Computed values

Crystal & Case & Theory & Remark & Quadrupole coupling C_Q of ¹⁷O [MHz] \\
\hline
amorphous Ga-Zn-O with Ga:Zn = 2:1 & O atom (bonded to 2 Ga and 1 Zn; 2.92 Å from the defect) at interstitial H (charge -1; as H on metal; nearest metals Ga at 1.6 Å, Zn at 1.9 Å, Ga at 3.0 Å, Ga at 3.3 Å and Ga at 3.6 Å) & LAK on r2SCAN geometries & such values missed their lab check; a learned potential made the glass; usually not the lowest form at this charge; includes a lasting rearrangement of the glass & 4.91 \\